According to GGA-PBEsol, NaLiTiCoO4 (Cm) (remark: doubtful: it includes the strain energy of another functional's geometry) has a NaLiCo2O4–NaLiTi2O4 mixing energy (C2/m endmembers as reference) of -54.15 meV/atom.